formula & symmetry & functional & bulk modulus [GPa] \\
\hline
cubic Nb$_{6}$GaGe & Pm$\bar{3}$ & DFT (r2SCAN) & 179 \\
rhombohedral SrFe$_{3}$NiP$_{12}$ & R$\bar{3}$ & DFT (r2SCAN) & 153 \\
hexagonal SrY$_{2}$Te$_{3}$ & P6$_{3}$/mmc & DFT (r2SCAN) & 52 \\
monoclinic VO & C2/m & r2SCAN+U & 172 \\